Computed values

Calculations on a ferroelectric o-phase (Pca21) Hf₀.₅Zr₀.₅O₂ (001) layer between two grounded Ta (110) contacts (8 cation planes thick, ordered alloy, bcc Ta strained to fit the film, abrupt single-domain model, polarization counted from cubic fluorite) with LDA on r2SCAN+rVV10 geometries (remark: not checked against measurements) yield an out-of-plane electric field in the film (negative if it opposes the polarization) of 1.8 MV/cm.
With DD-RSH-CAM, we obtain for the H interstitial in wurtzite GaN a distance from the H atom to its nearest neighbour, N (charge +1) of 1.00 Å and a distance from the H atom to its nearest neighbour, Ga (charge -1) of 1.84 Å.
With r²SCAN, we obtain for a Ga atom (neighbours O at 1.83, 1.83, 1.84 and 1.86 Å; nearest metal Ga at 2.84 Å; 4.58 Å from the defect) at an O vacancy (charge +1; the missing O was bonded to 1 In and 2 Ga; nearest metals Ga at 1.8 Å, In at 1.9 Å, Ga at 2.8 Å, Ga at 3.2 Å and Ga at 3.6 Å) in amorphous In-Ga-Zn-O (In:Ga:Zn = 2:3:1) (remark: a learned potential made the glass; this form is never the stable one in HSE06) a net s spin on the atom (in its PAW sphere) of 0.002 electrons, a net p spin on the atom (in its PAW sphere) of 0.001 electrons and a net d spin on the atom (in its PAW sphere) of 0.001 electrons.
With r2SCAN+rVV10, we obtain for a slab of Pca2_1 Hf₀.₅Zr₀.₅O₂(111) in contact on both sides with the (111) surface of short-circuited palladium electrodes (6 cation planes thick, ordered alloy, fcc Pd strained to fit the film, abrupt single-domain model, polarization counted from cubic fluorite) (remark: this method missed its lab check; includes any change in the interface's bonding) a change in the electron barrier on polarization switching (pointing away from the electrode minus toward it) of 0.17 eV, a change in the electron barrier on polarization switching (pointing away from the electrode minus toward it, scaled to a thick film) of 0.19 eV and an effective screening length of 0.026 Å.
Calculations on substitutional H on the O site in rutile SnO₂ (charge +1, no free-carrier scattering, averaged over directions) with HSE06 (partly with r2SCAN force constants) + T-matrix and Boltzmann transport (remark: the same calculation in r2SCAN missed its lab check on dopants that give free carriers; the defect's scattering is probably a little low) yield a threshold defect concentration (lowering the lattice thermal conductivity at 300 K by 10%) of 1.4e+19 cm⁻³ and a threshold defect concentration (lowering the lattice thermal conductivity at 300 K by 50%) of 2.4e+20 cm⁻³.
Calculations on the reaction Ni(tmeda)Cl2* → Ni(CH3N(CH3)CH2CHN(CH3)CH3)Cl2* + H* on Al/Ni-terminated NiAl(110) (tmeda: tetramethylethylenediamine) with r2SCAN+rVV10//rev-vdW-DF2 (remark: this method puts whole depositions too far uphill; may be bound too weakly, as this method favours another spin) yield a reaction energy (each species adsorbed separately) of -0.16 eV.
Calculations on the gas-phase reaction Rh(allyl)(chd) → Rh(chd) + allyl (chd: 1,3-cyclohexadiene) with PBE0-D3(BJ) yield a shortest Rh-C distance to the leaving ligand in the reactant of 2.144 Å, a longest Rh-C distance to the leaving ligand in the reactant of 2.166 Å, a total Wiberg-Mayer bond order to the leaving ligand of 1.14, a Bader charge on the leaving ligand in the reactant of -0.25 e and an electronic dissociation energy to unrelaxed fragments of 391 kJ/mol.
With RPBE ΔSCF on r2SCAN+rVV10 geometries, we obtain for a C atom (bonded to H, 2 C and Ru, and to Ru of the surface; one of 2 alike) of intact adsorbed RuCp2 on adsorbate-free Ru(0001) (coverage 0.99 per nm²) (remark: not checked against measurements; partly dissociated, with a bond stretched by over 18%; at best metastable, as a reacted form is lower) a core-level C 1s binding-energy shift (relative to C bonded to H, 2 C and Ru in gaseous RuCp2, after adding the adsorbate-free surface's work function) of -0.58 eV.
With r2SCAN+rVV10, we obtain for a wurtzite AlN(0001) thin film sandwiched between NiSi₂(110) electrodes under short-circuit conditions (8 cation planes thick, fluorite-type NiSi2 strained to fit the film, abrupt single-domain model, at the interface that the polarization points toward) (remark: not checked against measurements; an electrode reconstructed) an areal density of contacts from the film's Al to the electrode's Si of 9.6 per nm², a shortest length of contacts from the film's Al to the electrode's Si of 2.48 Å, a mean length of contacts from the film's Al to the electrode's Si of 2.56 Å, an areal density of contacts from the film's Al to the electrode's Ni of 6.0 per nm², a shortest length of contacts from the film's Al to the electrode's Ni of 2.58 Å and a mean length of contacts from the film's Al to the electrode's Ni of 2.73 Å.
With r2SCAN on HSE06 geometries, we obtain for Zn on Si's site next to interstitial O in diamond cubic Si (Fd-3m) (charge -1, spin 1/2, about Cs symmetry, nucleus: Si with 4 Si at 2.36 to 2.37 Å, 5.56 Å from the atom with the most spin) (remark: the isotropic part lacks core polarization) an isotropic ²⁹Si hyperfine coupling a of -41.1 MHz and an axial ²⁹Si hyperfine coupling b (A∥ = a + 2b) of -5.66 MHz.
With HSE06 (partly with r2SCAN force constants) + T-matrix and Boltzmann transport, we obtain for interstitial H in zinc-blende AlAs (F-43m) (charge -1, no free-carrier scattering, 1e20 defects/cm³) (remark: the same calculation in r2SCAN missed its lab check on dopants that give free carriers; the defect's scattering is probably a little low) a lattice thermal conductivity at 300 K (free paths limited by boundaries to 20 nm) of 6.98 W/(m K), a lattice thermal conductivity at 300 K (free paths limited by boundaries to 100 nm) of 14.5 W/(m K) and a lattice thermal conductivity at 300 K (free paths limited by boundaries to 1000 nm) of 26.7 W/(m K).
Calculations on the gas-phase dissociative ionization e⁻ + TiCl2(OMe)2 → TiCl(OMe)2 + Cl⁺ + 2 e⁻ with ωB97M-V//ωB97X-D3(BJ) (remark: not checked against measurements) yield a thermochemical threshold energy at 0 K of 16.95 eV.
With rev-vdW-DF2, we obtain for subsurface N_i in Al(111) (2.0 N atoms/nm², most stable site 2.15 to 4.3 Å deep) a largest displacement of a host atom of 0.18 Å and a strain energy of the host lattice of 0.30 eV.
Calculations on dissociative electron attachment to gas-phase Ga(AsH₃) giving Ga⁻ + AsH₃ with B2GP-PLYP-D3(BJ)//ωB97X-D3(BJ) (remark: not checked against measurements; an atom's spin-orbit lowering may be too small) yield a thermochemical threshold energy at 0 K of 0.04 eV.
Calculations on an O atom (bonded to 3 In and 1 Ga; 3.76 Å from the defect) at an O vacancy (charge +2; the missing O was bonded to 1 In and 2 Ga; nearest metals Ga at 2.1 Å, In at 2.4 Å, Ga at 2.6 Å, In at 3.3 Å and In at 3.3 Å) in amorphous In-Ga oxide (In:Ga = 2:1) with r²SCAN (remark: not checked against measurements; a learned potential made the glass; without the cell's charged background, about 0.2 eV higher per unit of positive charge; with the core hole its sign may differ) yield an initial-state O 1s binding-energy shift (relative to its element's mean in the defect-free film) of 0.50 eV and an initial-state O 1s binding-energy shift (relative to the same atom without the defect) of 0.01 eV.
Calculations on the gas-phase dissociation SnHMe → SnMe + H with PBE0-D3(BJ)//ωB97X-D3(BJ) (remark: not checked against measurements) yield a bond dissociation energy at 0 K of 2.50 eV.
Calculations on a Ga atom (bonded to 4 O; 3.41 Å from the defect) at interstitial H (charge -1; as a hydroxyl; nearest metals In at 2.7 Å, In at 2.8 Å, In at 2.8 Å, Ga at 2.9 Å and Zn at 3.3 Å) in amorphous In-Ga-Zn-O (In:Ga:Zn = 3:1:2) with LAK on r2SCAN geometries (remark: such values missed their lab check; a learned potential made the glass; it may ionize in a larger cell; metals trap two of the electrons, and in HSE06 such forms are almost never as stable as charge +1) yield a quadrupole coupling C_Q of ⁷¹Ga of -12.2 MHz.
With harmonic transition-state theory on optB88-vdW//rev-vdW-DF2, we obtain for the reaction CH₂C(C)O* + O* → CHC(C)O* + OH* on the Mo(321) surface (remark: the same calculation in rev-vdW-DF2 missed its lab check on barriers) a log10 of the forward rate constant in s⁻¹ (200 °C, per site at unit coverages) of -1.0, a log10 of the forward rate constant in s⁻¹ (300 °C, per site at unit coverages) of 1.4, a log10 of the forward rate constant in s⁻¹ (400 °C, per site at unit coverages) of 3.1 and a log10 of the backward rate constant in s⁻¹ (300 °C, per site at unit coverages) of 4.5.
With r2SCAN + Boltzmann transport with a constant mean free path, we obtain for LaRhSn (P-62m, hexagonal) (r2SCAN structure) (remark: not checked against measurements) a transverse orbital magnetoresistance Δρ/ρ (averaged over three axes, with field times mean free path at 100 T nm) of 2.8 %, a transverse orbital magnetoresistance Δρ/ρ (averaged over three axes, with field times mean free path at 1000 T nm) of 62 %, a longitudinal orbital magnetoresistance Δρ/ρ (averaged over three axes, with field times mean free path at 100 T nm) of 1.5 % and a longitudinal orbital magnetoresistance Δρ/ρ (averaged over three axes, with field times mean free path at 1000 T nm) of 30 %.
With r2SCAN ΔSCF on r2SCAN+rVV10 geometries, we obtain for a Cl atom (bonded to Si; one of 2 alike) of intact adsorbed SiCl2 on bare RuAl(110) (coverage 1.00 per nm²) (remark: its lab check passed, but had no case like this; at best metastable, as a reacted form is lower) a core-level Cl 2p3/2 binding energy (from the Fermi level, calibrated to one measured line) of 198.43 eV.
With PBEsol (partly with r2SCAN force constants) + T-matrix and Boltzmann transport, we obtain for substitutional Li in diamond-cubic Ge (charge -3, Li relaxed off the site, like an interstitial beside a vacancy, no free-carrier scattering, 1e20 defects/cm³) (remark: the same calculation in r2SCAN missed its lab check on dopants that give free carriers; rough, as its electronic state depends on the k-points; the host's gap nearly or wholly closes in this functional; rough, as a distortion around the defect is nearly unstable; the force constants are rough; sensitive to a small gap between the defect's levels) a reduction of the lattice thermal conductivity at 300 K of 64 % and an added thermal resistivity at 300 K of 36 m K/kW.
Calculations on Ti-substituted wurtzite ZnO (cation-site fraction 2.08%) with compensating cation vacancies (cation-site fraction 2.08%) (stress-free, one quasi-random Zn46TiO48 cell, single domain) with LDA (remark: the same calculation in r2SCAN+rVV10 missed its lab check) yield a piezoelectric constant d33 of 12.3 pm/V, a piezoelectric constant d31 of -6.3 pm/V, a piezoelectric constant d15 of -14.3 pm/V and a piezoelectric constant d33,f of a clamped film (along c) of 5.78 pm/V.
With r2SCAN+rVV10, we obtain for the reaction O-H* + HfCl4 → O-HfCl3* + HCl at a full inhibitor layer of acetylacetone (enol) (bound by Hacac + OH* → C5H7O2* + H2O; 3.3 per nm²) on amorphous HfO2 with 6.7 OH per nm² (1.19 nm² cell) (remark: not checked against measurements; one patch of a glass that a learned potential made) a reaction energy (from the separated reactants to the adsorbed products) of -0.60 eV and a reaction energy (from the separated reactants to the separated products) of -0.09 eV.
With r2SCAN+rVV10//rev-vdW-DF2, we obtain for the reaction C2* → 2 C* on Si-terminated tetragonal MoSi2(112) (remark: the same calculation in rev-vdW-DF2 missed its lab check; the surface itself rearranges; a much lower path may exist) an activation barrier from the adsorbed reactant of 2.12 eV.
With r2SCAN + Boltzmann transport with a constant relaxation time, we obtain for BaNiO3-type BaZrSe₃ (r2SCAN structure) (remark: this method missed its lab check on Hall coefficients for a constant mean free path; without dispersion, so weakly bound layers or chains may lie too far apart; its Fermi surface is small, so slight doping could change this greatly; it has a gap, or nearly one, in some functional, so may be no metal; the mean Hall coefficient's sign depends on the scattering that is assumed; may not be converged) an ordinary weak-field Hall coefficient at 295 K (negative if electron-like) (field along a) of -1630 ×10⁻¹⁰ m³/C, an ordinary weak-field Hall coefficient at 295 K (negative if electron-like) (field along c) of -1720 ×10⁻¹⁰ m³/C and an ordinary weak-field Hall coefficient at 295 K (negative if electron-like) (averaged over directions) of -1660 ×10⁻¹⁰ m³/C.
With CCSD(T)//ωB97X-D3(BJ), we obtain for the reaction CFI₂(g) + e⁻ → CI₂⁺(g) + F⁻(g) + e⁻ (remark: not checked against measurements) a thermochemical threshold energy at 0 K of 8.98 eV.
With r2SCAN+rVV10, we obtain for the band of the bend of OH bonded to Si (mixed with the motion of the slab's own bonds; Si-O stretch of OH bonded to Si; 2 modes per cell) at the reacting site before the step O-H* + Hf(NEtMe)4 → O-Hf(NEtMe)3* + HNEtMe on hydroxylated (101) face of α-cristobalite SiO₂ with 4.9 OH nm⁻² present as single silanols (1.6 nm² cell) (remark: such values missed their lab check in r2SCAN+rVV10) a harmonic wavenumber of the band's lowest mode of 957 cm-1 and a harmonic wavenumber of the band's highest mode of 983 cm-1.
With transition-state theory on r2SCAN+rVV10, we obtain for dicarbonyl(cyclopentadienyl)(ethyl)ruthenium adsorbed on a-Ta₂O₅ with an OH site density of 4.7 sites/nm² (1.27 nm² cell) (remark: not checked against measurements; one patch of a glass that a learned potential made; the slab has a lower form) a Arrhenius activation energy of molecular desorption (250 °C) of 1.04 eV, a log10 of the prefactor of molecular desorption in s⁻¹ (250 °C) of 18.3, a log10 of the rate constant of molecular desorption in s⁻¹ (150 °C) of 5.9, a log10 of the rate constant of molecular desorption in s⁻¹ (250 °C) of 8.3, a log10 of the rate constant of molecular desorption in s⁻¹ (350 °C) of 9.9 and a log10 of the rate constant of molecular desorption in s⁻¹ (450 °C) of 11.0.
With ωB97M-V//ωB97X-D3(BJ), we obtain for the gas-phase dissociative ionization e⁻ + CF3COMe → CH3C(O)CF2 + F⁺ + 2 e⁻ (parent molecule: 1,1,1-trifluoroacetone) a thermochemical threshold energy at 0 K of 22.36 eV.
With B2GP-PLYP-D3(BJ)//ωB97X-D3(BJ), we obtain for gaseous Ti(OiPr)2 (name: diisopropoxotitanium) (remark: not checked against measurements; spin-contaminated) a vertical electron affinity of 0.33 eV, an adiabatic electron affinity of 0.43 eV and an anion vertical detachment energy of 0.45 eV.
Calculations on an O atom (bonded to C) of intact adsorbed COS on adsorbate-free Rh(111) (coverage 1.01 per nm²) with r2SCAN ΔSCF on r2SCAN+rVV10 geometries (remark: its lab check passed, but had no case like this; at best metastable, as a reacted form is lower) yield a core-level O 1s binding energy (from the Fermi level, calibrated to one measured line) of 532.63 eV.
With RPBE, we obtain for Co on Ti's site in TiSi (Pnma) (remark: it's magnetic in only some functionals) a local magnetic moment of the Co defect atom along the cell's of 0.00 μB.